{"compound": "MgZr5In4", "space_group": "P4/mmm", "method": "r2SCAN meta-GGA", "Mg-site Vzz [×10²¹ V/m²]": -1.36, "EFG asymmetry (Mg)": 0.00, "magnitude of the Mg quadrupole coupling constant [MHz]": 6.54, "max. NQR freq. (Mg) [MHz]": 1.96}
{"compound": "CaZn2AlSi", "space_group": "I-4m2", "method": "r2SCAN meta-GGA", "Si-site Vzz [×10²¹ V/m²]": -2.04, "EFG asymmetry (Si)": 0.00}
{"compound": "Sc2NSe", "space_group": "R-3m", "method": "r2SCAN meta-GGA", "Sc-site Vzz [×10²¹ V/m²]": 0.64, "EFG asymmetry (Sc)": 0.00, "magnitude of the Sc quadrupole coupling constant [MHz]": 3.39, "max. NQR freq. (Sc) [MHz]": 0.726, "N-site Vzz [×10²¹ V/m²]": -0.23, "EFG asymmetry (N)": 0.00}
{"compound": "KSrPS4", "space_group": "Pnma", "method": "r²SCAN+rVV10", "K-site Vzz [×10²¹ V/m²]": 1.83, "EFG asymmetry (K)": 0.25, "magnitude of the K quadrupole coupling constant [MHz]": 2.67, "max. NQR freq. (K) [MHz]": 1.35, "Sr-site Vzz [×10²¹ V/m²]": -3.47, "EFG asymmetry (Sr)": 0.58}
{"compound": "SrPt2Zn2", "space_group": "I4/mmm", "method": "r2SCAN meta-GGA", "Sr-site Vzz [×10²¹ V/m²]": -5.65, "EFG asymmetry (Sr)": 0.00, "magnitude of the Sr quadrupole coupling constant [MHz]": 41.7, "max. NQR freq. (Sr) [MHz]": 6.95, "Zn-site Vzz [×10²¹ V/m²]": -3.16, "EFG asymmetry (Zn)": 0.00}
{"compound": "CrSbSe2", "space_group": "R-3m", "method": "r2SCAN meta-GGA", "Cr-site Vzz [×10²¹ V/m²]": 1.12, "EFG asymmetry (Cr)": 0.00, "magnitude of the Cr quadrupole coupling constant [MHz]": 4.06, "max. NQR freq. (Cr) [MHz]": 2.03, "Sb-site Vzz [×10²¹ V/m²]": 23.0, "EFG asymmetry (Sb)": 0.00}
{"compound": "SrGa2Cl8", "space_group": "P2/c", "method": "r²SCAN+rVV10", "Sr-site Vzz [×10²¹ V/m²]": -1.19, "EFG asymmetry (Sr)": 0.69, "magnitude of the Sr quadrupole coupling constant [MHz]": 8.80, "max. NQR freq. (Sr) [MHz]": 1.41, "Ga-site Vzz [×10²¹ V/m²]": -1.70, "EFG asymmetry (Ga)": 0.46}
{"compound": "Sr2Mg5Ag4", "space_group": "Immm", "method": "r2SCAN meta-GGA", "Sr-site Vzz [×10²¹ V/m²]": 4.54, "EFG asymmetry (Sr)": 0.27, "magnitude of the Sr quadrupole coupling constant [MHz]": 33.5, "max. NQR freq. (Sr) [MHz]": 5.54, "Ag-site Vzz [×10²¹ V/m²]": -2.48, "EFG asymmetry (Ag)": 0.23}
{"compound": "MgMnAlS4", "space_group": "Imma", "method": "r2SCAN meta-GGA", "Mg-site Vzz [×10²¹ V/m²]": 0.18, "EFG asymmetry (Mg)": 0.08, "magnitude of the Mg quadrupole coupling constant [MHz]": 0.889, "max. NQR freq. (Mg) [MHz]": 0.266, "Mn-site Vzz [×10²¹ V/m²]": 1.67, "EFG asymmetry (Mn)": 0.36}
{"compound": "Ta2FeRh9", "space_group": "P4/mmm", "method": "r2SCAN meta-GGA", "Ta-site Vzz [×10²¹ V/m²]": -1.32, "EFG asymmetry (Ta)": 0.00, "magnitude of the Ta quadrupole coupling constant [MHz]": 101, "max. NQR freq. (Ta) [MHz]": 21.7, "Fe-site Vzz [×10²¹ V/m²]": 0.70, "EFG asymmetry (Fe)": 0.00}
{"compound": "BaCa2Zn2Sn2", "space_group": "R-3m", "method": "r2SCAN meta-GGA", "Ba-site Vzz [×10²¹ V/m²]": 0.53, "EFG asymmetry (Ba)": 0.00, "magnitude of the Ba quadrupole coupling constant [MHz]": 3.02, "max. NQR freq. (Ba) [MHz]": 1.51, "Ca-site Vzz [×10²¹ V/m²]": 0.74, "EFG asymmetry (Ca)": 0.00}
{"compound": "In6Sn", "space_group": "R-3", "method": "r2SCAN meta-GGA", "In-site Vzz [×10²¹ V/m²]": -6.56, "EFG asymmetry (In)": 0.21, "magnitude of the In quadrupole coupling constant [MHz]": 122, "max. NQR freq. (In) [MHz]": 20.3, "Sn-site Vzz [×10²¹ V/m²]": -5.10, "EFG asymmetry (Sn)": 0.00}
{"compound": "AgPtH2Cl8", "space_group": "C2/m", "method": "r²SCAN+rVV10", "Ag-site Vzz [×10²¹ V/m²]": -12.3, "EFG asymmetry (Ag)": 0.30, "H-site Vzz [×10²¹ V/m²]": 1.86, "EFG asymmetry (H)": 0.05, "magnitude of the H quadrupole coupling constant [MHz]": 0.129, "max. NQR freq. (H) [MHz]": 0.098}
{"compound": "BaZnIn", "space_group": "P63/mmc", "method": "r2SCAN meta-GGA", "Zn-site Vzz [×10²¹ V/m²]": 11.0, "EFG asymmetry (Zn)": 0.00, "magnitude of the Zn quadrupole coupling constant [MHz]": 32.5, "max. NQR freq. (Zn) [MHz]": 9.76, "In-site Vzz [×10²¹ V/m²]": 14.3, "EFG asymmetry (In)": 0.00}
{"compound": "LaYBiTe", "space_group": "R3m", "method": "r²SCAN+rVV10", "La-site Vzz [×10²¹ V/m²]": 0.48, "EFG asymmetry (La)": 0.00, "magnitude of the La quadrupole coupling constant [MHz]": 2.37, "max. NQR freq. (La) [MHz]": 0.507, "Y-site Vzz [×10²¹ V/m²]": 0.02, "Bi-site Vzz [×10²¹ V/m²]": 3.29}
{"compound": "Zr6RhGa", "space_group": "R-3", "method": "r2SCAN meta-GGA", "Ga-site Vzz [×10²¹ V/m²]": -0.96, "EFG asymmetry (Ga)": 0.00, "magnitude of the Ga quadrupole coupling constant [MHz]": 3.96, "max. NQR freq. (Ga) [MHz]": 1.98}
{"compound": "MgCuSi", "space_group": "Imm2", "method": "r2SCAN meta-GGA", "Cu-site Vzz [×10²¹ V/m²]": 4.71, "EFG asymmetry (Cu)": 0.02, "magnitude of the Cu quadrupole coupling constant [MHz]": 25.1, "max. NQR freq. (Cu) [MHz]": 12.5, "Si-site Vzz [×10²¹ V/m²]": 3.72, "EFG asymmetry (Si)": 0.03}
{"compound": "Mg3AgAu2", "space_group": "P4/mmm", "method": "r2SCAN meta-GGA", "Ag-site Vzz [×10²¹ V/m²]": 0.79, "EFG asymmetry (Ag)": 0.00}
{"compound": "C14H11AgN6O3", "space_group": "P-1", "method": "r²SCAN+rVV10", "Ag-site Vzz [×10²¹ V/m²]": -15.9, "EFG asymmetry (Ag)": 0.49}
{"compound": "Sc3Hf2Sb3", "space_group": "P6_3/mcm", "method": "r2SCAN meta-GGA", "Sc-site Vzz [×10²¹ V/m²]": -1.95, "EFG asymmetry (Sc)": 0.28, "magnitude of the Sc quadrupole coupling constant [MHz]": 10.4, "max. NQR freq. (Sc) [MHz]": 2.20, "Hf-site Vzz [×10²¹ V/m²]": -5.18, "EFG asymmetry (Hf)": 0.00}
{"compound": "CuRhGeS4", "space_group": "Imma", "method": "r2SCAN meta-GGA", "Ge-site Vzz [×10²¹ V/m²]": -4.30, "EFG asymmetry (Ge)": 0.10, "magnitude of the Ge quadrupole coupling constant [MHz]": 20.4, "max. NQR freq. (Ge) [MHz]": 3.39}
{"compound": "Cs2BeGeSe4", "space_group": "Fddd", "method": "r²SCAN+rVV10", "Se-site Vzz [×10²¹ V/m²]": 31.1, "EFG asymmetry (Se)": 0.41}
{"compound": "tetragonal tungsten bronze Ba3TiNb4O15", "method": "r2SCAN meta-GGA", "Ti-site Vzz [×10²¹ V/m²]": -1.10, "EFG asymmetry (Ti)": 1, "magnitude of the Ti quadrupole coupling constant [MHz]": 6.57, "max. NQR freq. (Ti) [MHz]": 1.26, "Nb-site Vzz [×10²¹ V/m²]": -4.64, "EFG asymmetry (Nb)": 0.54}
{"compound": "SnSb3(PO4)4", "space_group": "Pm", "method": "r2SCAN meta-GGA", "Sn-site Vzz [×10²¹ V/m²]": -10.8, "EFG asymmetry (Sn)": 0.36}